Simulation summary

With DFT (r2SCAN), we obtain for oxygen vacancy (V_O) in low-density amorphous InGaZnO4 (ρ = 4.75 g/cm³) (mean for O sites with a first coordination shell of 1 In, 2 Ga and 1 Zn) (remark: a learned potential made the glass; not checked against measurements) a ΔE_site relative to the average oxygen site (charge +2) of -0.01 eV.
With ωB97M-V/C-PCM//B3LYP-D4, we obtain for HBr-mediated Ga–N bond scission in the GaN model cluster Ga(OH)2(H2O)-NH2 in water (route starting with metal binding of the new group, in 1 M pre-associated etchant with 3 extra explicit solvent waters) (remark: this method missed its lab check; the change with temperature is unreliable; the metal has fewer neighbors than in many solids, so may react far more easily than its film; the metal may hold too few waters; ωB97M-V's barriers on metals are below measured ones) a log₁₀(k_TST/s⁻¹) per bond (80 °C, [preassociated etchant] = 1 M) of 7.8.